First-principles data

r2SCAN+rVV10 run on Au3NbTe4 (space group No. 215) finished: density = 8.29 g/cm^3, energy above the convex hull of competing phases = 1 meV/atom, crystal binding energy relative to isolated atoms = 3.77 eV per atom
DFT-r2SCAN run on Zn3Ga4N6 (space group No. 58) finished: density = 5.46 g/cm^3, energy above the convex hull of competing phases = 59 meV/atom, crystal binding energy relative to isolated atoms = 3.78 eV per atom
DFT-r2SCAN run on ScTi2W2MoC6 (space group No. 194) finished: density = 8.99 g/cm^3, energy above the convex hull of competing phases = 11 meV/atom, crystal binding energy relative to isolated atoms = 7.28 eV per atom, DOS at the Fermi level = 0.33 per eV per atom
r2SCAN+U run on CuGaO2 (space group I-4m2) finished: density = 5.07 g/cm^3, energy above the convex hull of competing phases = 126 meV/atom; vs lab value: CuGaO2 (R-3m): density 6.034 g/cm³ (X-ray)
r2SCAN+rVV10 run on Li3Ta2NbIr3Ga3 (space group No. 156) finished: density = 12.28 g/cm^3, energy above the convex hull of competing phases = 0 meV/atom, crystal binding energy relative to isolated atoms = 5.66 eV per atom
DFT-PBEsol run on LiBe3Al2 (space group No. 194) finished: density = 2.13 g/cm^3, energy above the convex hull of competing phases = 145 meV/atom, DOS at the Fermi level = 0.19 per eV per atom
DFT-r2SCAN run on Pd2Ga2O7 (space group No. 10) finished: density = 6.54 g/cm^3, energy above the convex hull of competing phases = 13 meV/atom, crystal binding energy relative to isolated atoms = 4.25 eV per atom
r2SCAN+U run on Mn6Ti5Ge7O30 (space group P-1) finished: density = 4.49 g/cm^3, energy above the convex hull of competing phases = 28 meV/atom
DFT-r2SCAN run on NbIr2B2 (space group R3m) finished: density = 13.28 g/cm^3, energy above the convex hull of competing phases = 39 meV/atom, crystal binding energy relative to isolated atoms = 7.16 eV per atom, DOS at the Fermi level = 0.22 per eV per atom
r2SCAN+U run on NiPtO4 (space group Cmmm) finished: density = 8.42 g/cm^3, energy above the convex hull of competing phases = 41 meV/atom, DOS at the Fermi level = 0.11 per eV per atom
DFT-r2SCAN run on TiTa3B8 (space group No. 191) finished: density = 10.45 g/cm^3, energy above the convex hull of competing phases = 30 meV/atom, crystal binding energy relative to isolated atoms = 7.32 eV per atom, DOS at the Fermi level = 0.24 per eV per atom
r2SCAN+rVV10 run on SnMo4Tc2Se8 (space group No. 2) finished: density = 7.14 g/cm^3, crystal binding energy relative to isolated atoms = 4.78 eV per atom
DFT-r2SCAN run on rutile TaO2 (space group No. 136) finished: density = 10.06 g/cm^3, energy above the convex hull of competing phases = 84 meV/atom, crystal binding energy relative to isolated atoms = 7.35 eV per atom, DOS at the Fermi level = 0.37 per eV per atom; vs lab value: density 9950 kg/m³
r2SCAN+rVV10 run on CdSb2Te4 (space group No. 166) finished: density = 6.54 g/cm^3, energy above the convex hull of competing phases = 21 meV/atom, crystal binding energy relative to isolated atoms = 2.64 eV per atom
DFT-r2SCAN run on Na5Ge3 (space group No. 193) finished: density = 2.81 g/cm^3, energy above the convex hull of competing phases = 190 meV/atom, crystal binding energy relative to isolated atoms = 2.10 eV per atom, DOS at the Fermi level = 0.64 per eV per atom
rev-vdW-DF2 run on HfSe3 (space group No. 11) finished: density = 7.36 g/cm^3, energy above the convex hull of competing phases = -23 meV/atom, DOS at the Fermi level = 0.09 per eV per atom
r2SCAN+U run on Ba3WO6 (space group No. 88) finished: density = 7.06 g/cm^3, energy above the convex hull of competing phases = -28 meV/atom
DFT-r2SCAN run on TiAlB4 (space group No. 191) finished: density = 3.85 g/cm^3, energy above the convex hull of competing phases = 70 meV/atom, crystal binding energy relative to isolated atoms = 6.01 eV per atom, DOS at the Fermi level = 0.28 per eV per atom
r2SCANh run on NdTiSbO6 (space group No. 149) finished: density = 5.75 g/cm^3, energy above the convex hull of competing phases = 2 meV/atom
DFT-r2SCAN run on Ra2Pd2Au (space group Cmmm) finished: density = 9.79 g/cm^3, energy above the convex hull of competing phases = 27 meV/atom, crystal binding energy relative to isolated atoms = 3.47 eV per atom, DOS at the Fermi level = 0.40 per eV per atom
DFT-r2SCAN run on TlRhSe2 (space group No. 166) finished: density = 8.46 g/cm^3, energy above the convex hull of competing phases = 36 meV/atom, crystal binding energy relative to isolated atoms = 3.61 eV per atom, DOS at the Fermi level = 0.29 per eV per atom
r2SCAN+rVV10 run on Ba2AuP (space group No. 63) finished: density = 6.93 g/cm^3, energy above the convex hull of competing phases = 49 meV/atom, crystal binding energy relative to isolated atoms = 3.99 eV per atom
DFT-r2SCAN run on PtAlO2 (space group R-3m) finished: density = 10.17 g/cm^3, energy above the convex hull of competing phases = -9 meV/atom, crystal binding energy relative to isolated atoms = 5.94 eV per atom, DOS at the Fermi level = 0.12 per eV per atom
r2SCAN+rVV10 run on Hg2ZnS3 (space group Imm2) finished: density = 6.69 g/cm^3, energy above the convex hull of competing phases = 38 meV/atom, crystal binding energy relative to isolated atoms = 2.51 eV per atom